We ran PET-OMat-S (machine-learned potential) on IrPd2NiGe2 (P4/nmm) and found that its minimum optical phonon frequency ω_min at the Γ point (imaginary modes negative) is 25.30 1/cm.

We ran DFT (LDA) on a (110)-oriented β-Co surface (8.6 Å thick film) and found that its work function is 3.94 eV. Experiment gives Co (fcc, Fm-3m) a work function of 5 eV.